Relaxed structures from a DFT study of Se on As's site at the Ga core of the Lomer edge dislocation in GaAs (F-43m)

They can include metastable forms and reference structures, such as a clean host or a free molecule. Learned potentials proposed many of the starting structures, and made any amorphous part.

The defect in the dipole's cell (As279Ga280Se, net moment 1 μB), relaxed in r2SCAN:
560
Lattice="19.9079 -20.1493 -2.0116 19.9108 20.1493 1.9971 0 0 16.0337" pbc="T T T"
Ga 9.442 -1.171 -0.093
Ga 19.951 -18 -0.008
As 22.047 -16.563 -0.01
As 18.081 -16.501 -0.007
Ga 24.436 -12.285 -0.01
Ga 20.447 -12.245 -0.008
Ga 16.547 -12.143 -0.006
Ga 12.633 -11.986 -0.005
As 26.512 -10.888 -0.011
As 18.534 -10.754 -0.007
As 22.459 -10.81 -0.009
As 10.616 -10.68 -0.005
As 14.638 -10.68 -0.005
Ga 8.629 -6.7 -0.003
Ga 12.6 -6.674 -0.001
Ga 16.504 -6.566 -0.006
Ga 20.375 -6.476 -0.008
Ga 24.388 -6.467 -0.01
Ga 28.478 -6.385 -0.011
Ga 32.572 -6.385 -0.012
As 10.6 -5.366 -0.019
As 6.736 -5.232 -0.019
As 14.505 -5.224 -0.007
As 18.358 -5.037 -0.007
As 22.323 -5.026 -0.009
As 26.364 -4.976 -0.009
As 34.687 -4.975 -0.014
As 30.525 -4.866 -0.012
Ga 11.873 -1.249 -0.011
Ga 5.544 -0.821 -0.016
Ga 15.689 -0.82 -0.009
Ga 1.537 -0.74 -0.002
Ga 19.697 -0.741 -0.008
Ga 23.734 -0.698 -0.008
Ga 37.32 -0.696 -0.015
Ga 27.806 -0.624 -0.011
Ga 33.245 -0.624 -0.012
As 19.555 -19.401 1.995
Ga 18.3 -15.089 1.997
Ga 22.261 -15.14 1.995
As 20.335 -13.666 1.996
As 24.349 -13.739 1.994
As 16.477 -13.52 1.998
Ga 18.536 -9.361 1.997
Ga 22.463 -9.364 1.996
Ga 26.504 -9.397 1.993
Ga 10.619 -9.343 2
Ga 14.63 -9.335 1.999
As 8.605 -8.032 2.001
As 12.622 -8.018 2
As 16.58 -7.934 1.998
As 20.475 -7.9 1.996
As 24.47 -7.928 1.995
As 28.509 -7.882 1.993
Ga 10.671 -4.081 2
Ga 6.778 -3.916 2.002
Ga 14.4 -3.87 1.999
Ga 18.164 -3.626 1.997
Ga 22.135 -3.595 1.995
Ga 26.229 -3.519 1.995
Ga 34.824 -3.518 1.991
Ga 30.525 -3.368 1.993
Se 8.793 -2.528 1.999
As 12.435 -2.515 2
As 5.133 -2.202 2.002
As 16.109 -2.21 1.998
As 20.048 -2.146 1.997
As 24.061 -2.117 1.997
As 36.994 -2.116 1.989
As 28.222 -2.017 1.994
As 32.83 -2.018 1.992
Ga 8.2 1.93 2.002
Ga 13.047 1.919 1.999
Ga 4.058 2.104 2.004
Ga 17.179 2.102 1.997
Ga 21.192 2.147 1.997
Ga 25.117 2.211 1.995
Ga 35.936 2.209 1.991
Ga 28.789 2.675 1.995
Ga 32.259 2.673 1.991
As 10.618 3.113 2
As 6.247 3.47 2.002
As 14.99 3.47 1.999
As 19.097 3.586 1.998
As 23.06 3.648 1.996
As 26.767 3.931 1.994
As 34.283 3.928 1.991
As 30.524 4.272 1.993
Ga 8.603 7.722 2.001
Ga 12.631 7.72 2
Ga 16.706 7.864 1.999
Ga 20.694 7.905 1.996
Ga 24.592 8.004 1.995
Ga 28.51 8.164 1.994
As 10.617 9.242 2
As 14.63 9.261 2
As 18.682 9.34 1.997
As 22.608 9.397 1.996
As 26.502 9.466 1.993
Ga 24.634 13.583 1.997
Ga 16.754 13.683 1.999
Ga 20.764 13.672 1.997
As 18.819 15.124 1.997
As 22.783 15.112 1.994
Ga 19.951 -18.001 4
As 22.047 -16.564 3.998
As 18.081 -16.502 4.001
Ga 24.436 -12.285 3.998
Ga 20.447 -12.245 4.001
Ga 16.547 -12.143 4.001
Ga 12.633 -11.986 4.004
As 26.512 -10.888 3.997
As 18.534 -10.754 4.001
As 22.459 -10.81 4
As 10.616 -10.68 4.006
As 14.638 -10.68 4.002
Ga 8.629 -6.7 4.005
Ga 12.6 -6.674 4
Ga 16.504 -6.566 4.002
Ga 20.376 -6.476 4
Ga 24.388 -6.467 3.999
Ga 28.478 -6.385 3.998
Ga 32.572 -6.385 3.997
As 10.6 -5.365 4.019
As 6.735 -5.233 4.022
As 14.505 -5.224 4.005
As 18.358 -5.038 4.002
As 22.323 -5.027 4
As 26.364 -4.976 3.999
As 34.687 -4.975 3.995
As 30.525 -4.866 3.997
Ga 11.872 -1.249 4.011
Ga 5.544 -0.821 4.019
Ga 15.688 -0.82 4.005
Ga 1.537 -0.74 4.009
Ga 19.697 -0.741 4.001
Ga 23.734 -0.698 4.001
Ga 37.32 -0.696 3.993
Ga 27.806 -0.624 3.998
Ga 33.245 -0.624 3.996
As 7.741 0.531 3.995
As 13.487 0.537 4.003
As 3.678 0.699 4.006
As 17.557 0.7 4.001
As 21.588 0.747 4.001
As 25.616 0.83 3.999
As 35.437 0.828 3.995
As 29.279 1.339 3.999
As 31.768 1.337 3.995
Ga 10.616 4.641 4.008
Ga 6.409 4.916 4.006
Ga 14.828 4.913 4.003
Ga 18.882 5.009 4.002
Ga 22.841 5.06 4
Ga 26.677 5.302 3.999
Ga 34.374 5.299 3.995
Ga 30.526 5.57 3.997
As 8.584 6.216 4.005
As 12.65 6.214 4.004
As 16.794 6.41 4.003
As 20.807 6.485 4.001
As 24.662 6.63 3.999
As 28.516 6.833 3.998
As 32.536 6.832 3.996
Ga 10.617 10.748 4.005
Ga 14.637 10.751 4.004
Ga 18.677 10.785 4.002
Ga 22.604 10.788 4
Ga 26.508 10.805 3.999
As 16.671 12.222 4.003
As 20.666 12.25 4.001
As 24.563 12.215 3.999
As 12.633 12.267 4.004
Ga 22.98 16.519 4
Ga 19.011 16.554 4.002
As 21.102 18.005 4.001
Ga 9.441 -1.174 4.092
As 19.553 -19.4 6.004
Ga 18.3 -15.089 6.005
Ga 22.261 -15.14 6.003
As 20.335 -13.666 6.004
As 24.35 -13.741 6
As 16.477 -13.52 6.006
Ga 18.535 -9.361 6.005
Ga 22.463 -9.365 6.004
Ga 26.504 -9.398 6.002
Ga 10.618 -9.338 6.009
Ga 14.628 -9.332 6.004
As 8.606 -8.025 6.014
As 12.621 -8.014 6.005
As 16.58 -7.933 6.007
As 20.475 -7.9 6.005
As 24.47 -7.928 6.003
As 28.509 -7.883 6.002
Ga 10.618 -4.028 6.026
Ga 6.831 -3.855 6.021
Ga 14.399 -3.864 6.01
Ga 18.169 -3.625 6.006
Ga 22.138 -3.595 6.004
Ga 26.23 -3.519 6.003
Ga 34.821 -3.518 5.999
Ga 30.525 -3.367 6.001
As 8.789 -2.517 6.022
As 12.444 -2.519 6.019
As 5.11 -2.211 6.017
As 16.117 -2.212 6.008
As 20.053 -2.146 6.005
As 24.063 -2.117 6.005
As 36.988 -2.116 5.998
As 28.222 -2.017 6.002
As 32.828 -2.017 6
Ga 8.192 1.914 6.015
Ga 13.047 1.916 6.013
Ga 4.057 2.102 6.013
Ga 17.18 2.102 6.006
Ga 21.192 2.147 6.006
Ga 25.117 2.211 6.004
Ga 35.936 2.209 5.999
Ga 28.789 2.675 6.003
Ga 32.259 2.673 5.999
As 10.616 3.109 6.009
As 6.248 3.465 6.006
As 14.99 3.468 6.007
As 19.097 3.586 6.007
As 23.06 3.648 6.004
As 26.767 3.932 6.003
As 34.283 3.928 6
As 30.524 4.272 6.002
Ga 8.603 7.722 6.01
Ga 12.631 7.72 6.009
Ga 16.706 7.864 6.007
Ga 20.694 7.905 6.005
Ga 24.592 8.004 6.004
Ga 28.51 8.164 6.002
As 10.617 9.242 6.009
As 14.63 9.261 6.008
As 18.682 9.34 6.006
As 22.608 9.397 6.004
As 26.502 9.466 6.004
Ga 24.634 13.582 6.002
Ga 16.754 13.683 6.007
Ga 20.764 13.672 6.005
As 18.819 15.124 6.006
As 22.783 15.113 6.006
Ga 19.949 -18 8.009
As 22.045 -16.562 8.007
As 18.08 -16.5 8.01
Ga 24.437 -12.288 8.006
Ga 20.447 -12.245 8.009
Ga 16.547 -12.142 8.009
Ga 12.633 -11.983 8.012
As 26.512 -10.889 8.006
As 18.534 -10.754 8.01
As 22.46 -10.812 8.008
As 10.616 -10.677 8.014
As 14.637 -10.678 8.009
Ga 8.631 -6.678 8.015
Ga 12.604 -6.677 8.013
Ga 16.505 -6.564 8.011
Ga 20.377 -6.476 8.009
Ga 24.388 -6.467 8.007
Ga 28.478 -6.385 8.006
Ga 32.572 -6.385 8.005
As 10.616 -5.37 8.018
As 6.727 -5.225 8.016
As 14.507 -5.225 8.013
As 18.361 -5.038 8.01
As 22.325 -5.027 8.008
As 26.364 -4.976 8.008
As 34.686 -4.975 8.003
As 30.525 -4.866 8.005
Ga 9.404 -1.224 8.024
Ga 11.838 -1.23 8.02
Ga 5.549 -0.815 8.02
Ga 15.686 -0.819 8.012
Ga 1.536 -0.738 8.017
Ga 19.697 -0.74 8.01
Ga 23.734 -0.697 8.009
Ga 37.319 -0.696 8.002
Ga 27.807 -0.624 8.006
Ga 33.244 -0.624 8.005
As 7.749 0.533 8.017
As 13.486 0.532 8.013
As 3.676 0.7 8.017
As 17.558 0.699 8.01
As 21.589 0.747 8.01
As 25.616 0.83 8.008
As 35.436 0.829 8.003
As 29.279 1.339 8.007
As 31.768 1.337 8.004
Ga 10.616 4.639 8.015
Ga 6.41 4.911 8.013
Ga 14.828 4.912 8.011
Ga 18.883 5.009 8.011
Ga 22.841 5.06 8.009
Ga 26.677 5.303 8.008
Ga 34.374 5.299 8.004
Ga 30.526 5.57 8.006
As 8.584 6.214 8.013
As 12.65 6.213 8.012
As 16.794 6.41 8.011
As 20.807 6.485 8.009
As 24.662 6.631 8.008
As 28.516 6.833 8.007
As 32.536 6.832 8.005
Ga 10.617 10.748 8.013
Ga 14.637 10.751 8.012
Ga 18.678 10.786 8.01
Ga 22.607 10.791 8.007
Ga 26.511 10.81 8.007
As 16.672 12.222 8.011
As 24.565 12.218 8.008
As 12.633 12.267 8.013
As 20.667 12.25 8.01
Ga 22.969 16.524 8.012
Ga 19.004 16.555 8.011
As 21.088 18.005 8.01
As 19.553 -19.4 10.012
Ga 18.299 -15.088 10.014
Ga 22.26 -15.14 10.012
As 20.335 -13.666 10.014
As 24.35 -13.741 10.012
As 16.476 -13.518 10.015
Ga 18.536 -9.36 10.014
Ga 22.464 -9.365 10.012
Ga 26.505 -9.398 10.01
Ga 10.617 -9.335 10.017
Ga 14.631 -9.336 10.015
As 8.605 -8.021 10.018
As 12.626 -8.019 10.016
As 16.58 -7.934 10.015
As 20.476 -7.9 10.013
As 24.47 -7.928 10.011
As 28.509 -7.883 10.01
Ga 10.618 -4.03 10.017
Ga 6.841 -3.858 10.018
Ga 14.395 -3.861 10.016
Ga 18.169 -3.625 10.014
Ga 22.138 -3.595 10.012
Ga 26.23 -3.518 10.012
Ga 34.821 -3.517 10.007
Ga 30.525 -3.367 10.01
As 8.793 -2.514 10.017
As 12.442 -2.515 10.017
As 5.117 -2.213 10.019
As 16.117 -2.213 10.015
As 20.053 -2.146 10.013
As 24.063 -2.117 10.013
As 36.988 -2.116 10.006
As 28.222 -2.017 10.01
As 32.827 -2.017 10.009
Ga 8.19 1.921 10.018
Ga 13.05 1.916 10.016
Ga 4.055 2.105 10.02
Ga 17.18 2.102 10.014
Ga 21.193 2.148 10.014
Ga 25.117 2.211 10.012
Ga 35.935 2.209 10.008
Ga 28.789 2.676 10.012
Ga 32.258 2.674 10.008
As 10.618 3.109 10.017
As 6.244 3.47 10.018
As 14.992 3.47 10.015
As 19.098 3.586 10.015
As 23.06 3.649 10.013
As 26.767 3.932 10.012
As 34.282 3.928 10.008
As 30.524 4.272 10.01
Ga 8.602 7.721 10.017
Ga 12.631 7.719 10.016
Ga 16.707 7.864 10.016
Ga 20.695 7.907 10.013
Ga 24.593 8.006 10.012
Ga 28.511 8.166 10.01
As 10.617 9.242 10.017
As 14.63 9.26 10.017
As 18.682 9.34 10.014
As 22.608 9.399 10.012
As 26.502 9.468 10.012
Ga 24.639 13.587 10.012
Ga 16.753 13.683 10.015
Ga 20.765 13.674 10.014
As 18.817 15.123 10.015
As 22.781 15.112 10.014
Ga 19.951 -18 12.016
As 22.047 -16.564 12.016
As 18.081 -16.501 12.018
Ga 24.436 -12.285 12.015
Ga 20.447 -12.245 12.018
Ga 16.546 -12.142 12.02
Ga 12.633 -11.983 12.02
As 26.512 -10.888 12.014
As 18.533 -10.753 12.018
As 22.459 -10.81 12.017
As 10.616 -10.677 12.02
As 14.637 -10.678 12.022
Ga 8.631 -6.678 12.02
Ga 12.604 -6.677 12.019
Ga 16.505 -6.564 12.019
Ga 20.377 -6.476 12.017
Ga 24.388 -6.467 12.015
Ga 28.478 -6.385 12.014
Ga 32.572 -6.385 12.013
As 10.616 -5.37 12.016
As 6.727 -5.225 12.02
As 14.507 -5.225 12.019
As 18.361 -5.038 12.018
As 22.325 -5.027 12.016
As 26.364 -4.976 12.016
As 34.686 -4.975 12.011
As 30.525 -4.866 12.014
Ga 9.404 -1.224 12.01
Ga 11.838 -1.229 12.014
Ga 5.549 -0.815 12.017
Ga 15.686 -0.819 12.017
Ga 1.536 -0.738 12.023
Ga 19.697 -0.74 12.017
Ga 23.734 -0.698 12.018
Ga 37.319 -0.696 12.01
Ga 27.806 -0.624 12.015
Ga 33.244 -0.624 12.013
As 7.749 0.533 12.02
As 13.487 0.533 12.018
As 3.676 0.7 12.024
As 17.558 0.699 12.018
As 21.589 0.747 12.018
As 25.616 0.83 12.016
As 35.436 0.829 12.012
As 29.28 1.339 12.016
As 31.768 1.337 12.012
Ga 10.617 4.639 12.019
Ga 6.409 4.912 12.024
Ga 14.829 4.913 12.02
Ga 18.883 5.01 12.019
Ga 22.841 5.061 12.017
Ga 26.677 5.303 12.016
Ga 34.374 5.3 12.012
Ga 30.526 5.571 12.014
As 8.584 6.215 12.022
As 12.65 6.213 12.021
As 16.794 6.411 12.02
As 20.807 6.486 12.018
As 24.662 6.631 12.016
As 28.516 6.834 12.015
As 32.536 6.833 12.013
Ga 10.617 10.748 12.021
Ga 14.637 10.751 12.021
Ga 18.678 10.786 12.018
Ga 22.607 10.791 12.017
Ga 26.512 10.813 12.015
As 16.671 12.222 12.019
As 20.666 12.25 12.018
As 24.563 12.218 12.016
As 12.632 12.267 12.021
Ga 22.974 16.527 12.017
Ga 19.004 16.555 12.019
As 21.089 18.005 12.018
As 19.555 -19.4 14.021
Ga 18.3 -15.089 14.022
Ga 22.261 -15.14 14.02
As 20.335 -13.666 14.022
As 24.349 -13.739 14.019
As 16.476 -13.52 14.023
Ga 18.535 -9.36 14.023
Ga 22.463 -9.364 14.021
Ga 26.504 -9.397 14.018
Ga 30.525 -9.401 14.018
Ga 10.618 -9.338 14.025
Ga 14.628 -9.332 14.026
As 8.606 -8.025 14.021
As 12.621 -8.014 14.027
As 16.579 -7.933 14.023
As 20.474 -7.9 14.022
As 24.47 -7.928 14.02
As 28.509 -7.882 14.018
Ga 10.618 -4.029 14.009
Ga 6.83 -3.855 14.015
Ga 14.399 -3.863 14.022
Ga 18.169 -3.625 14.021
Ga 22.137 -3.595 14.02
Ga 26.23 -3.519 14.02
Ga 34.821 -3.518 14.016
Ga 30.525 -3.368 14.018
As 8.789 -2.518 14.013
As 12.443 -2.518 14.015
As 5.11 -2.211 14.02
As 16.117 -2.212 14.022
As 20.053 -2.146 14.021
As 24.063 -2.117 14.022
As 36.988 -2.116 14.014
As 28.222 -2.017 14.019
As 32.828 -2.017 14.017
Ga 8.193 1.915 14.02
Ga 13.048 1.916 14.019
Ga 4.057 2.102 14.027
Ga 17.18 2.102 14.021
Ga 21.193 2.147 14.022
Ga 25.117 2.211 14.02
Ga 35.936 2.209 14.016
Ga 28.789 2.676 14.02
Ga 32.259 2.674 14.016
As 10.617 3.109 14.025
As 6.248 3.466 14.03
As 14.99 3.469 14.024
As 19.097 3.586 14.023
As 23.06 3.649 14.021
As 26.767 3.932 14.02
As 34.283 3.928 14.016
As 30.524 4.272 14.018
Ga 8.603 7.722 14.025
Ga 12.632 7.72 14.024
Ga 16.707 7.864 14.024
Ga 20.695 7.907 14.022
Ga 24.593 8.006 14.02
Ga 28.51 8.166 14.019
As 10.617 9.242 14.025
As 14.63 9.261 14.025
As 18.682 9.341 14.023
As 22.608 9.399 14.022
As 26.502 9.468 14.019
Ga 24.639 13.587 14.019
Ga 16.753 13.683 14.024
Ga 20.765 13.674 14.021
As 18.817 15.123 14.022
As 22.781 15.112 14.019
As 7.74 0.532 16.041
As 13.488 0.538 16.029
As 3.678 0.7 16.034
As 17.557 0.7 16.026
As 21.588 0.747 16.027
As 25.616 0.83 16.024
As 35.437 0.828 16.02
As 29.28 1.338 16.024
As 31.769 1.337 16.02
Ga 10.616 4.641 16.027
Ga 6.409 4.915 16.031
Ga 14.828 4.913 16.027
Ga 18.882 5.009 16.027
Ga 22.841 5.06 16.025
Ga 26.677 5.303 16.024
Ga 34.374 5.3 16.02
Ga 30.526 5.57 16.022
As 8.584 6.216 16.03
As 12.65 6.214 16.029
As 16.794 6.41 16.028
As 20.807 6.485 16.026
As 24.662 6.631 16.024
As 28.516 6.833 16.023
As 32.536 6.832 16.021
Ga 14.637 10.751 16.029
Ga 18.678 10.786 16.027
Ga 22.607 10.791 16.026
Ga 26.511 10.81 16.023
As 16.672 12.222 16.028
As 24.565 12.218 16.024
As 12.633 12.267 16.029
As 20.667 12.251 16.026
Ga 22.969 16.524 16.022
Ga 19.004 16.555 16.026
As 21.088 18.005 16.025
